Simulation summary

According to PBE, ordered MgGeAs0.5P1.5 (space group C2) has a ΔHf of -0.3 eV per atom.
At the MACE-MPA-0 (machine-learned potential) level, TiFeCo2 (space group Fm-3m) shows a ΔHf of -0.2 eV per atom.
At the MACE-MPA-0 (machine-learned potential) level, CrTiCN (space group P4/mmm) (remark: not the ground state) shows a ΔHf of -0.7 eV per atom.
According to PET-OMat-S (machine-learned potential), CaAg3 (space group Pm-3m) has a ΔHf of -0.1 eV per atom.